{"formula": "Y₃CuAl₃Si₂(10-10)", "sg": "P-62m", "case": "11.9 Å thick", "xc": "DFT (LDA)", "remark": "doubtful", "DOS near E_F (about ±0.2 eV) [states/eV per atom]": 0.501}